DFT results

RbTiCdAs2 (space group Pmmn) by DFT-r2SCAN → density 4.78 g/cm³, energy above competing phases 84 meV/atom, cohesive energy 3.11 eV/atom
NbBO₄ (space group No. 88) by DFT-r2SCAN → density 5.68 g/cm³, cohesive energy 6.60 eV/atom; vs lab value: NbBO4 (zircon type, I41/amd): density 5.27 g/cm³ (X-ray density)
TaOs₂ (space group No. 141) by DFT-r2SCAN → shear modulus 144 GPa, Young's modulus 376 GPa
Lu₄O₅ (space group No. 87) by DFT-r2SCAN → density 10.66 g/cm³, energy above competing phases 292 meV/atom, cohesive energy 6.78 eV/atom, states at Fermi level 0.26 per eV per atom
LiV₂O₄ spinel by DFT-r2SCAN → magnetic moment 0.43 μB per atom
RuSb2O6 (space group P42/mnm), (211) surface by DFT-r2SCAN → ionization energy 5.42 eV
CuGeO₃ (space group No. 62) by r²SCAN+U → largest atomic moment 0.70 μB, magnetisation 0.00 T, lead of parallel spins over the best other order -32 meV per magnetic atom
Ge₂Bi₅ (space group No. 59) by r²SCAN+rVV10 → magnetic moment 0.00 μB per atom